First-principles data

interstitial H near the interface of Al2O3 on In-terminated InP(001), 4.4 Å into the amorphous Al2O3 from interface 1, the upper cation-terminated (001) face of InP against Al2O3, bonded to 1 O at charge +1, bonded to 2 Al at charge -1 | TASK (remark: one site in one model; a metastable level in HSE06; the same calculation in HSE06 missed its lab check) | Fermi level position above the InP VBM where the stable charge state changes between 0 and -1: 0.34 eV